- In2O3 (Ia-3) with Pb on 1.56% of the In sites (4.8×10²⁰ cm⁻³), periodic array of neutral dopants, site beside 6 O, at the undoped r2SCAN lattice, site symmetry 2, no spin-orbit coupling: LAK on r²SCAN geometries (remark: not checked against measurements; another form is close in energy, and other methods may prefer it) spectral weight kept by the unfolded band (at the Fermi surface) 56 %, share of the band on Pb (at the Fermi surface) 19 %, share of the band on the replaced atom before doping (at the Fermi surface) 0.9 %
- Si3Ge (P-4m2) doped with indium to 1.9×10²⁰ cm⁻³ (0.521% of the silicon sites), ordered alloy, neutral dopant supercell, mm2 site bonded to 2 Si and 2 Ge, cell not relaxed after doping (undoped r2SCAN lattice), no spin-orbit: r2SCAN (remark: not checked against measurements; another form is close in energy, and other methods may prefer it) spectral weight kept by the unfolded band (at the Fermi surface) 63 %, share of the band on In (at the Fermi surface) 5.2 %, share of the band on the replaced atom before doping (at the Fermi surface) 0.3 %
- MgZnO2 in space group Pmc2₁ with 3.12% Sb substitution on the Mg sublattice, 6.6×10²⁰ cm⁻³, ordered alloy, periodic dopants in charge state q = 0, undoped lattice parameters from r2SCAN, w/o SOC: TASK on r²SCAN geometries (remark: not checked against measurements) spectral weight kept by the unfolded band (at the Fermi surface) 67 %, share of the band on Sb (at the Fermi surface) 16 %, share of the band on the replaced atom before doping (at the Fermi surface) 0.3 %
- 2H-MoTe2:Sb (P63/mmc, [Sb] = 5.4×10²⁰ cm⁻³, 2.08% of Te sites), bulk layered material, ordered neutral dopants, lattice constants fixed at pristine r2SCAN+rVV10 values, SOC neglected: TASK on r²SCAN+rVV10 geometries (remark: not checked against measurements) spectral weight kept by the unfolded band (at the Fermi surface) 64 %, share of the band on Sb (at the Fermi surface) 8.0 %, share of the band on the replaced atom before doping (at the Fermi surface) 0.6 %
- heavily doped InSb (F-43m) with 6.25% substitution of In by Sn ([Sn] = 9.0×10²⁰ cm⁻³), neutral dopants in a periodic supercell, lattice constants fixed at the undoped r2SCAN+rVV10 values, without SOC: r2SCAN (remark: not checked against measurements) spectral weight kept by the unfolded band (at the Fermi surface) 68 %, share of the band on Sn (at the Fermi surface) 11 %, share of the band on the replaced atom before doping (at the Fermi surface) 3.4 %
- γ-InSe (R3m) with Zn on 6.25% of the In sites (1.1×10²¹ cm⁻³), bulk layered crystal, periodic array of neutral dopants, site beside 3 Se and 1 In (in its layer's lower half, along z), at the undoped r2SCAN+rVV10 lattice, site symmetry 3m, no spin-orbit coupling: r²SCAN on r²SCAN+rVV10 geometries (remark: not checked against measurements; another form is close in energy, and other methods may prefer it) spectral weight kept by the unfolded band (at the Fermi surface) 66 %, share of the band on Zn (at the Fermi surface) 5.5 %, share of the band on the replaced atom before doping (at the Fermi surface) 1.9 %